Computed values

When CrHfN2 (space group P-6m2, no. 187) (with the lattice vectors of HfTiN2) is calculated with DFT (LDA), the mean density of states in a window of roughly ±0.2 eV centred on EF is 0.493 states/eV per atom, the spin polarization ratio near the Fermi energy is 33.67 % and the largest atomic spin magnetic moment is 2.032 μ_B. When GeSiO4 (space group I4_1md, no. 109) (under uniaxial strain of -1% in the [110] direction) is calculated with DFT-PBEsol, the length of lattice vector a is 6.082 Å, the c lattice constant is 5.583 Å, the density ρ is 5.299 g/cc, the avg. NN distance rNN is 1.791 Å, the shortest center-to-vertex distance in the Si coordination polyhedron is 1.767 Å and the distance from silicon to the furthest atom in its first coordination sphere is 1.855 Å. When In3ScO6 (space group R3, no. 146) (biaxial ε∥ = -0.8%, (0001) plane) is calculated with MACE-MPA-0 (machine-learned potential), the V/N is 12.8 Å³ per atom. We ran PET-OMat-S (machine-learned potential) on Zn2SSe (space group P3m1, no. 156) and found that its G_VRH is 29.38 GPa, its polycrystalline Young's modulus (Hill) is 76.11 GPa, its single-crystal elastic constant C11 is 103.2 GPa, its single-crystal elastic constant C12 is 46.08 GPa, its single-crystal elastic constant C13 is 34.85 GPa and its single-crystal elastic constant C33 is 120.4 GPa.